First-principles data

Hf6Mo3Tl2In (Cmmm) / r²SCAN / mean distance from Tl to its 14 nearest neighbours 3.228 Å
orthorhombic Hf6 In2 Mo3 Tl1 (Cmmm) / r²SCAN / mean distance from Tl to its 14 nearest neighbours 3.225 Å